Simulation summary

- YTaGe (space group P4/nmm): r2SCAN meta-GGA site moments (Y) 0.22 μB, site moments (Ta) 0.05 μB